First-principles data

Within r2SCAN meta-GGA, orthorhombic Ba2La4CuPtO10 (space group Cmmm) is found to have a formation energy from the elements of -2.89 eV per atom. Within r2SCAN meta-GGA, orthorhombic NaRhO3 (space group Pnma) is found to have a magnetic moment of 0.40 Bohr magnetons per atom. Within r2SCAN meta-GGA, CsFeSnS3 (space group Fmm2) is found to have a magnetic moment of 0.00 Bohr magnetons per atom. Within r2SCAN meta-GGA, tetragonal LiSrVO4 (lithium strontium vanadate) (space group I-4) is found to have a calculated energy band gap of 4.04 eV. Within r2SCAN+rVV10, cubic RhSCl (space group F-43m) is found to have a formation energy from the elements of -0.76 eV per atom. LiIrO3 (space group C2/c) was studied in r2SCAN meta-GGA, where its calculated minimum direct band gap equals 0.44 eV. hexagonal Na2Ca3Bi3 (space group P63/mcm) was studied in GGA-PBE, where its magnetic moment equals 0.00 Bohr magnetons per atom. Within r2SCAN meta-GGA, HgV4O8 (space group I4/m) is found to have a magnetic moment of 0.35 Bohr magnetons per atom. VPH4Cl3 (space group P63mc) was studied in r2SCAN meta-GGA, where its formation energy from the elements equals -0.77 eV per atom. rhombohedral YRuCdH6 (space group R3m) was studied in r2SCAN meta-GGA, where its magnetic moment equals 0.00 Bohr magnetons per atom. BeMnGeTe4 (space group I-4) was studied in r2SCAN+rVV10, where its calculated minimum direct band gap equals 0.35 eV. As measured, Sn (gray, Fd-3m) has a formation enthalpy of -2.1 kJ/mol, or -0.0218 eV/atom (298 K, relative to white Sn). Within r2SCAN meta-GGA, body-centered cubic tin is found to have a formation energy from the elements of 0.25 eV per atom. tetragonal Li2RuCuAs2 (space group P4/nmm) was studied in r2SCAN+rVV10, where its V/N equals 15.8 Å³ per atom. Within r2SCAN meta-GGA, triclinic Mg3Fe9Cr4O24 (space group P1) is found to have a mass density of 4.69 g/cm3, an energy relative to the most stable decomposition products of 65 meV/atom and an energy of cohesion of 5.23 eV per atom. USbS (space group P4/nmm) was studied in GGA-PBEsol, where its V/N equals 21.9 Å³ per atom. rhombohedral Mg4InSbTe4 (space group R3m) was studied in r2SCAN meta-GGA, where its magnetic moment equals 0.00 Bohr magnetons per atom. Within r2SCAN+U fit to orders, WMoF6 (space group P4/mmm) (transition: Néel) is found to have a MFA antiferromagnetic transition temperature T_N by energy-mapping analysis of 410 K, a Curie-Weiss temperature from energy mapping of -404 K, a magnon bandwidth from energy mapping of 80 meV and a magnon speed from a fit to the energies of magnetic configurations of 25.1 km s⁻¹. Na3Mg2SbO6 (space group C2/m) was studied in HSE06 hybrid DFT, where its calculated minimum direct band gap equals 5.29 eV. Within r2SCAN meta-GGA, monoclinic Fe(OH)2F (space group C2) is found to have a mass density of 3.43 g/cm3, an energy relative to the most stable decomposition products of 26 meV/atom and an energy of cohesion of 4.20 eV per atom. Within r2SCAN+rVV10, PaOF3 (space group R32) is found to have a mass density of 4.50 g/cm3, an energy relative to the most stable decomposition products of 132 meV/atom and an energy of cohesion of 6.33 eV per atom. rhombohedral Mg2MnCrO6 (space group R3) was studied in r2SCAN+U, where its magnetic moment equals 0.50 Bohr magnetons per atom. Experiment gives SrY2O4 (Pnma) a density of 5.28 g/cm³ (polycrystal, 298 K, 98.8% dense, geometric measurement). orthorhombic SrY2O4 (strontium yttrium oxide) (space group Cmcm) was studied in r2SCAN+U, where its mass density equals 5.26 g/cm3 and its energy relative to the most stable decomposition products equals 32 meV/atom. Within r2SCAN meta-GGA, the (11-20) surface of SmMgIn (space group P-62m) is found to have a specific surface energy of 1.10 J m-2. Within HSE06 hybrid DFT, Cs2Ni2As2O3(AsO4)2 (space group P1) is found to have a highest magnetic moment on any atom of 1.73 μ_B, a magnetization of 0.00 T and a ferromagnetic stabilization energy relative to the lowest competing magnetic order of -4 meV per magnetic atom.